Calculated properties

[r2SCAN with HSE06's shift] amorphous Si0.114B0.886:H (12 at.% H, mass density 2.146 g cm⁻³) (remark: a learned potential made the glass; this method failed a lab check: refractive index): n(633 nm) = 3.049
[DFT (r2SCAN)] amorphous Fe–Zr–P (63 at.% Fe, 20 at.% Zr and 17 at.% P) (remark: a learned potential made the glass; this method failed its lab check): lattice component of the thermal conductivity at 300 K = 0.71 W/(m·K)